DFT results

compound & symmetry & theory & enthalpy of mixing ΔH_mix from the Pm end members Cd3BeS2Te2 and Zn3BeS2Te2 [meV atom⁻¹] \\
\hline
Zn5CdBe2S4Te4 & Cm & HSE06 & 0.005 \\
Zn2CdBeS2Te2 & Pm & PBEsol & -1.962 \\